At the DFT-PBEsol level, a two-dimensional crystal of WSeTe (uniaxial Δa/a0 = +2.25%, with a the shortest lattice vector) shows a frequency of the lowest Γ-point optical mode (negative values denote imaginary frequencies) of 138.7 cm-1.